Task: estimate the LDA on r2SCAN+rVV10 geometries result for an unsupported (110) slab of rutile GeO2 (space group P42/mnm) containing 6 cation layers (2×1 lateral cell (36 Å²), no adsorbates, 1 substitutional Hf at Ge sites, dopants in the film centre) (remark: not checked against measurements).
Answer: solution energy (taking up monoclinic HfO2 and giving off rutile GeO2) 1.464 eV per Hf and absolute difference in vacuum-level step between the doped and undoped films 0.03 eV